First-principles data

r2SCAN+rVV10 run on FrCuPaSe3 [Cmcm] finished: mean Bader effective charge QB of Fr = 0.81 e, mean Bader effective charge QB of Cu = 0.33 e, mean Bader effective charge QB of Pa = 2.07 e, mean Bader effective charge QB of Se = -1.07 e
r2SCAN+rVV10 run on BaN2Br2 [P-3m1] finished: mean Bader effective charge QB of Ba = 1.59 e, mean Bader effective charge QB of N = -0.03 e, mean Bader effective charge QB of Br = -0.77 e
DFT (r2SCAN) run on CoRu4Al5 [P4/mmm] finished: mean Bader effective charge QB of Co = -1.60 e, mean Bader effective charge QB of Ru = -2.14 e, mean Bader effective charge QB of Al = 2.03 e
r2SCAN+rVV10 run on KPdPS4 [I4/mcm] finished: mean Bader effective charge QB of K = 0.84 e, mean Bader effective charge QB of Pd = 0.39 e, mean Bader effective charge QB of P = 1.50 e, mean Bader effective charge QB of S = -0.68 e
DFT (r2SCAN) run on LaAg2TeO6 [P21/c] finished: mean Bader effective charge QB of Ag = 0.81 e, mean Bader effective charge QB of La = 2.22 e, mean Bader effective charge QB of Te = 3.41 e, mean Bader effective charge QB of O = -1.21 e
DFT (r2SCAN) run on Rb10Au4Se [R-3m] finished: mean Bader effective charge QB of Rb = 0.68 e, mean Bader effective charge QB of Au = -1.28 e, mean Bader effective charge QB of Se = -1.56 e
DFT (r2SCAN) run on LaScPt2Si2 [P-3m1] finished: mean Bader effective charge QB of La = 1.66 e, mean Bader effective charge QB of Sc = 1.64 e, mean Bader effective charge QB of Pt = -1.71 e, mean Bader effective charge QB of Si = 0.06 e
r2SCAN+rVV10 run on vacancy-ordered double perovskite Cs2NbCl6 finished: mean Bader effective charge QB of Cs = 0.88 e, mean Bader effective charge QB of Nb = 2.20 e, mean Bader effective charge QB of Cl = -0.66 e
DFT (r2SCAN) run on NbO2 (niobium dioxide) [P2/c] finished: mean Bader effective charge QB of Nb = 2.49 e, mean Bader effective charge QB of O = -1.25 e
r2SCAN+U run on BaSr2Y2Cu2PtO10 [Cm] finished: mean Bader effective charge QB of Ba = 1.57 e, mean Bader effective charge QB of Sr = 1.63 e, mean Bader effective charge QB of Y = 2.20 e, mean Bader effective charge QB of Cu = 1.06 e, mean Bader effective charge QB of Pt = 1.44 e, mean Bader effective charge QB of O = -1.28 e
r2SCAN+rVV10 run on Ni3PdSe8 [C2/m] finished: mean Bader effective charge QB of Ni = 0.51 e, mean Bader effective charge QB of Pd = 0.29 e, mean Bader effective charge QB of Se = -0.23 e
r2SCAN+rVV10 run on NaCuZn2Cl6 [C2/c] finished: mean Bader effective charge QB of Na = 0.88 e, mean Bader effective charge QB of Cu = 0.66 e, mean Bader effective charge QB of Zn = 1.18 e, mean Bader effective charge QB of Cl = -0.65 e